Simulation summary

HfTiSSe3 [P3m1], neutral missing sulfur atom (V_S), 24-atom cell, from the pure elements | vdW-DF-cx (remark: doubtful: it includes the strain energy of another functional's geometry) | ΔEf 3.4 eV
AuSn2(111) [Fm-3m], 3.9 Å film | revPBE | calculated band gap Eg 0.0 eV [expt.: bulk AuSn2 (Pbca): band gap = 0 eV (a metal, no gap)]